{"compound": "RuB", "system": "film with its surfaces parallel to the (11-20) planes, ca. 7 Å thick, outermost ruthenium exchanged for cobalt", "method": "GGA-PBEsol", "computed band gap [eV]": 0.00}
{"compound": "YSO", "space_group": "Cmce", "method": "HSE06", "computed band gap [eV]": 2.16}
{"compound": "NaSnF2Br(001) surface", "space_group": "P21/m", "system": "film thickness 7.7 Å", "method": "GGA-PBEsol", "computed band gap [eV]": 3.43}
{"compound": "Sc6Sn2Si(10-10) surface", "space_group": "P-62m", "system": "film thickness 13.3 Å", "method": "r²SCAN+SOC", "computed band gap [eV]": 0.00}
{"compound": "Y4ScSb5", "system": "film with its surfaces parallel to the (100) planes, ~14 Å thick ({310} of the parent cubic lattice)", "method": "N12", "computed band gap [eV]": 0.00}
{"compound": "CdZn4S4Se(100) surface", "space_group": "I-4m2", "system": "film thickness 5.8 Å", "method": "HISS", "computed band gap [eV]": 3.38}
{"compound": "monoclinic RhBi2(010) surface", "system": "film thickness 10.2 Å", "method": "HSE06", "computed band gap [eV]": 0.00, "measured": "bulk RhBi2 (phase not stated): band gap 0 eV (a metal, no gap)"}
{"compound": "o-LuFeO3(100) surface", "system": "film thickness 11.0 Å", "method": "HSE06", "computed band gap [eV]": 2.37, "measured": "bulk LuFeO3 (orthorhombic perovskite, Pnma): optical gap 2.06 eV (powder, UV-visible absorbance)"}
{"compound": "AgCu2AuSn2(010) surface", "space_group": "Cmcm", "system": "film thickness 12.6 Å", "method": "GGA-PBEsol", "computed band gap [eV]": 0.00}
{"compound": "BeAg2SnSe4", "space_group": "I-4", "method": "SCAN+rVV10", "computed band gap [eV]": 0.73}
{"compound": "RbKCd2As2(11-20) surface", "space_group": "P-3m1", "system": "film thickness 9.0 Å", "method": "HSE06", "computed band gap [eV]": 1.33}
{"compound": "Nb2RhAl3", "space_group": "P63/mmc", "system": "(10-10) surface, 4.5 Å film", "method": "HSE06", "computed band gap [eV]": 0.00}
{"compound": "Ta2NbWC3(11-20) surface", "space_group": "R3m", "system": "film thickness 4.6 Å", "method": "HSE06", "computed band gap [eV]": 0.00}
{"compound": "SiGe", "space_group": "P-6m2", "method": "GLLB-SC", "computed band gap [eV]": 0.64, "measured": "Si0.5Ge0.5 (alloy, amorphous): optical gap 1.45 eV (film, hydrogenated a-Si,Ge:H, about 50 at.% Ge, glow discharge, Tauc plot)"}
{"compound": "TiW2AgAl5", "space_group": "Fmm2", "method": "PBEsol+DMFT", "computed band gap [eV]": 0.00}
{"compound": "ScPd3Au3(0001) surface", "space_group": "R-3", "system": "film thickness 9.3 Å", "method": "r²SCAN+SOC", "computed band gap [eV]": 0.00}
{"compound": "ZrMoN", "space_group": "P4/nmm", "system": "(110) surface, 9.0 Å film", "method": "HSE06", "computed band gap [eV]": 0.00}
{"compound": "Co2PtNi8", "space_group": "C2/m", "system": "(100) surface, 12.3 Å film", "method": "HISS", "computed band gap [eV]": 0.00}
{"compound": "Al2InGa5As7Sb", "space_group": "Pm", "method": "M06-SX", "computed band gap [eV]": 0.53}
{"compound": "InNiBi(110) surface", "space_group": "F-43m", "system": "film thickness 9.0 Å", "method": "r²SCAN", "computed band gap [eV]": 0.00}
{"compound": "Pt2Ni3", "space_group": "I4/mmm", "system": "(110) surface, 7.6 Å film", "method": "HSEsol", "computed band gap [eV]": 0.00}
{"compound": "RbAgGaF6", "space_group": "C2", "system": "(100) surface, 8.6 Å film", "method": "HSE06", "computed band gap [eV]": 0.00}
{"compound": "YAlO3", "system": "film with its surfaces parallel to the (010) planes, ca. 11 Å thick, in the ordered crystal's own setting", "method": "HSE06", "computed band gap [eV]": 5.27}
{"compound": "PtPd6Au2(001) surface", "space_group": "C2/m", "system": "film thickness 15.8 Å", "method": "HSE06", "computed band gap [eV]": 0.00}
{"compound": "IrPd5(11-20) surface", "space_group": "P-6m2", "system": "film thickness 5.5 Å", "method": "HSE06", "computed band gap [eV]": 0.00}
{"compound": "Zn2SnO4(110) surface", "space_group": "Cmmm", "system": "film thickness 14.4 Å", "method": "WC", "computed band gap [eV]": 1.15}
{"compound": "MgGaAs", "space_group": "C2", "method": "HSE06", "computed band gap [eV]": 0.47}
{"compound": "hexagonal Na3P", "space_group": "P63/mmc", "system": "(10-10) surface, 4.3 Å film", "method": "HSEsol", "computed band gap [eV]": 0.49}
{"compound": "InAlTe2", "space_group": "R3m", "method": "HSE06", "computed band gap [eV]": 0.00}
{"compound": "MgTiIrAl(110) surface", "space_group": "F-43m", "system": "film thickness 4.4 Å", "method": "r²SCAN", "remark": "doubtful: the gap is so narrow that the bands may be crossed or inverted", "computed band gap [eV]": 0.07}
{"compound": "Li3AlGa2O6(010) surface", "space_group": "Cm", "system": "film thickness 4.6 Å", "method": "HSE06", "computed band gap [eV]": 3.95}
{"compound": "AuSnSb2(100) surface", "space_group": "Cmmm", "system": "film thickness 11.8 Å", "method": "HSE06", "computed band gap [eV]": 0.00}